First-principles data

Crystal & Symmetry & System & Functional & Mean in-plane tensile surface stress [N/m] \\
\hline
Bi$_4$Ta$_2$O$_{11}$ (0 1 0) surface & P$\bar{1}$ & terminated by BiO over O & r²SCAN & 0.5 \\
MgHg$_2$ (1 0 1) surface & I4/mmm & terminated by Hg over Mg & r²SCAN & 1.0 \\
Hf$_5$Al$_3$N (0001) surface & P6$_3$/mcm & terminated by half a plane of Hf$_2$N over Hf$_3$Al$_3$ & r²SCAN & 0.8 \\
CsTbS$_2$ (0001) surface & R$\bar{3}$m & terminated by half a plane of Cs over S & r2SCAN+rVV10 & 0.2 \\
TiAu2Zn & Fm-3m & (111) surface, ending in half a plane of Zn over Au & r²SCAN & 1.2 \\
YIrSn & Pnma & (210) surface, ending in Ir over Y & r²SCAN & 1.2 \\
LiLa$_2$HO$_3$ (0 0 1) surface & Immm & terminated by O over La & r²SCAN & 4.2 \\
HgCd$_2$O$_3$ (10$\bar{1}$1) surface & R$\bar{3}$m & terminated by half a plane of O over Cd & r²SCAN & 0.2 \\
GdIr2 & Fd-3m & (110) surface, ending in half a plane of Ir over GdIr & r²SCAN & 1.7 \\
K$_2$InCl$_5$·H$_2$O (2 1 0) surface & Pnma & terminated by H over KClO & r²SCAN & 0.1 \\
C$_8$H$_{18}$Cu$_3$N$_{12}$O$_6$S$_2$ (0 0 1) surface & P$\bar{1}$ & terminated by H over H, H, C and N & r2SCAN+rVV10 & 0.0 \\
NiIrO$_4$ (1 1 0) surface & Cmmm & terminated by half a plane of Ni over O & r²SCAN & -1.5 \\
inverse perovskite Ca$_3$SnO (2 1 0) surface & - & terminated by half a plane of CaSn over Ca$_2$O & r²SCAN & 0.1 \\
CaSi$_3$ (0 0 1) surface & I4/mmm & terminated by half a plane of Ca over Ca & r²SCAN & 0.4 \\
BaCu$_3$InS$_4$ (1 0 0) surface & Ama2 & terminated by half a plane of Ba over S & r²SCAN & 0.6 \\
rhombohedral barium bismuthate (0001) surface & R$\bar{3}$ & terminated by half a plane of Bi over BaO$_3$ & r²SCAN & 1.0 \\
Sn$_2$(BF$_4$)F$_3$ (0 0 1) surface & Pnma & terminated by Sn over F & r2SCAN+rVV10 & 0.1 \\
ordered Hg$_{0.5}$Cd$_{0.25}$Zn$_{0.25}$S (1 0 2) surface & I$\bar{4}$2m & terminated by S over Hg$_2$CdZnS$_2$ & r²SCAN & 0.1 \\
Ba$_3$SrCa$_2$Te$_6$ (1 1 $\bar{2}$) surface & C2/m & terminated by Ba$_3$SrCa$_2$Te$_6$ over Ba$_3$SrCa$_2$Te$_6$ & r2SCAN+rVV10 & 0.6 \\
HoZrSb (1 0 3) surface & I4/mmm & terminated by half a plane of Zr over Sb & r2SCAN+rVV10 & 1.1 \\
FeNi$_8$ (1 0 0) surface & I4/mmm & terminated by 3 Ni over FeNi$_2$ & r²SCAN & 2.0 \\
MnInF$_3$ (1 0 0) surface & P$\bar{1}$ & terminated by In over F & r2SCAN+U+rVV10 & 0.5 \\
La10S19 & P42/n & (101) surface, ending in S (out of LaS) over half a plane of S, La (out of LaS) and LaS & r²SCAN & 0.5 \\
vysotskite (PdS) & P42/m & (121) surface, ending in S over S and Pd & r²SCAN & 0.7 \\